Calculated properties

| Formula | Symmetry | System | Theory | Result |
|---|---|---|---|---|
| Sr₂ZnSbP | P2₁/m | V_Sr defect, 2e Wyckoff site, (x, y, z) = (0.19, 0.25, 0.4) | HSE06 | (0/2−) transition level above the valence band 0.16 eV; (0/2−) transition level below the conduction band 0.83 eV |
| (102)-oriented BaLa₂ZnO₅ surface | I4/mcm | top layer La, then O | r2SCAN | surface energy per unit area 1.0 J m-2 |
| monoclinic HfO₂ | P2₁/c | C_Hf defect | HSE06 | (+/0) donor level above the valence band 0.74 eV; (+/0) donor level below the conduction band 4.98 eV; (0/2−) transition level above the valence band 4.31 eV; (0/2−) transition level below the conduction band 1.41 eV; (2−/4−) transition level above the valence band 4.93 eV; (2−/4−) transition level below the conduction band 0.78 eV |
| wurtzite GaN | P63mc | B on Ga's site next to interstitial Li | HSE06 | total magnetisation (charge state +1) 0 Bohr magnetons |
| (100)-oriented β-ZnP₂ surface | - | top layer Zn, then P | r2SCAN | azimuthally averaged tensile surface stress -0.1 N/m |
| (101)-oriented SrMg₄Au surface | Pmma | top layer Sr, then Mg | r2SCAN | workfunction 2.9 eV |
| chalcopyrite CuAlSe₂ | I4̄2d | Al_Se defect | r²SCAN with HSE06 band edges | zero-phonon line for electron capture in charge state +1 1.19 eV; lattice reorganization energy λ (e⁻ capture, initial q = +1) 0.19 eV; mean phonon energy ħω for electron capture at q = +1 28 meV; lower limit of the Huang-Rhys parameter for electron capture at q = +1 6.9; classical energy barrier to non-radiative electron capture by the defect in charge state +1 1.31 eV; vertical emission energy for radiative electron capture by the +1 state 1.00 eV |
| (112̄)-oriented titanite-type CaAlTaO₅ surface | - | top layer O, then O and CaAlO | r2SCAN | occupied surface-state level above the bulk VBM 0.33 eV; azimuthally averaged tensile surface stress 1.0 N/m |